DFT results

[r2SCAN on r2SCAN+rVV10 geometries] pristine TiN (100) facet, intact adsorbed SiH3(NMe2), coverage 0.86 per nm²: work function with the adsorbate = 2.70 eV
[r2SCAN+rVV10] bare Al(111), surface Al atom (bonded to 7 Al, and to Si of the adsorbate; 0.3 Å above the adsorbate-free surface's top heavy atom) beside the adsorbed product of the step SiHMe3 → SiMe3* + H*, coverage 0.91 per nm² (remark: the product may have lower forms): shortest bond length Al-Al = 2.79 Å, longest bond length Al-Al = 3.00 Å, bond length Al-Si (to the adsorbate) = 2.53 Å
[r2SCAN-D4//ωB97X-D3(BJ)] gaseous IrCp(vtms)(CO), name: carbonyl(cyclopentadienyl)(vinyltrimethylsilane)iridium (remark: not checked against measurements): vertical ionization energy = 7.37 eV, adiabatic ionization energy = 6.88 eV
[PBE0-D3(BJ)/SMD//B3LYP-D4] the aqueous cleavage of the Si-Sb bond of SiH2(OH)-SbH2 (a cluster model of antimony-doped silicon) by HF with H3O⁺, 3 further explicit waters, etchant at 1 mol/L, its parts already together, an alternative to the lowest path found, associative path (remark: this method missed its lab check): Gibbs energy barrier at 25 °C (largest rise from the reactants or any minimum reached first) = 85.2 kJ/mol
[PW6B95-D3(BJ)//ωB97X-D3(BJ)] reactant complex of the gas-phase protolysis Sc(MeCp)3 + N2H4 → Sc(NH2NH)(MeCp)2 + MeCpH, singlet; MeCpH: 1-methylcyclopentadiene (remark: not checked against measurements): enthalpy at 298 K relative to the separated reactants = -53.0 kJ/mol
[optB88-vdW//rev-vdW-DF2] the reaction HCOOH* → HCO* + OH* on Ru(0001) precovered with 5.9 CH3 per nm², 1.02 nm² cell (remark: not checked against measurements; an adsorbed state may be short-lived): reaction energy (each species adsorbed separately) = -0.52 eV
[r2SCAN on r2SCAN+rVV10 geometries] clean m-HfO₂(-111), O atom (in C12H10Co2O6; bonded to C; one of 3 alike) of reacted dicobalt hexacarbonyl tert-butylacetylene (rearranged), coverage 0.76 per nm² (remark: other products may be lower; less sure, as electrons probably drifted into a level that the hole pulls down): Bader charge of O (with the core hole, counting its charge) = -0.69 e, adsorbate's gain of Bader electrons with the core hole (which overstates the charge transfer) = 0.22
[RPBE] Si DB with Si_2O backbonding near the HfO₂/Si(001) interface, 0.6 Å into the Si from interface 2, the lower (001) face of Si against HfO2, total charge 0, reaction: Si• + HF → Si-F + H (remark: one path at one site in one model; not checked against measurements): reaction energy from separated reactants to separated products = 0.12 eV